Compound, Space group, Theory, Result
tetragonal PdTa, P4/nmm, HISS, C13 182.2 GPa; C33 304.3 GPa; C44 134.7 GPa; polycrystalline Poisson's ratio ν (Hill average) 0.316
hexagonal Cd12Gd3Ca, P-6m2, GGA-PBEsol, mass per unit volume 8.411 g/cm3; avg. NN distance rNN 3.079 Å; lattice constant a 6.570 Å; unit-cell edge length c 9.827 Å; ⟨d⟩ from the Ca site to its 12 NNs 3.222 Å